vdW-DF3-opt1 predicts that Rh5CuAl6(001) surface (space group Immm, #71) (6.4 Å thick film) has a vacuum work function of 4.96 eV. DFT-LDA gives Hf2Zr3N4(10-11) surface (space group P-3m1, #164) (8.2 Å thick film) a vacuum work function of 3.25 eV. HISS gives Ta3Nb4Rh(110) surface (space group P4/mmm, #123) (6.9 Å thick film) a vacuum work function of 4.62 eV. r²SCAN gives a free-standing 2D crystal of MoVSe4 (space group Pm, #6) (thickness 1 layer) a vacuum work function of 5.55 eV. GGA-PBEsol gives Zr3In(10-10) surface (space group P63/mmc, #194) (10.8 Å thick film) a vacuum work function of 3.45 eV. HSE gives Ir3PtAl4(110) surface (space group P4/mmm, #123) (10.3 Å thick film) a vacuum work function of 5.08 eV. GGA-PBEsol predicts that YIr4Ga6(001) surface (space group I-42m, #121) (9.2 Å thick film) has a vacuum work function of 4.71 eV. HSEsol predicts that Nb8Fe(010) surface (space group Fmmm, #69) (9.7 Å thick film) has a vacuum work function of 3.98 eV. GGA-PBEsol gives ordered Ba0.5Sr1.5Zn(110) surface (space group C2/m, #12) (8.6 Å thick film) a vacuum work function of 2.60 eV. r²SCAN gives Y2RhSn(100) surface (space group P21/m, #11) (5.8 Å thick film) a vacuum work function of 3.85 eV. GGA-PBEsol predicts that a (001) film of Ba2Sr2Zn (about 13 Å thick (on the ordered crystal's own axes)) has a vacuum work function of 2.63 eV. DFT-LDA predicts that PtAg5(10-10) surface (space group P-62m, #189) (17.0 Å thick film) has a vacuum work function of 4.48 eV.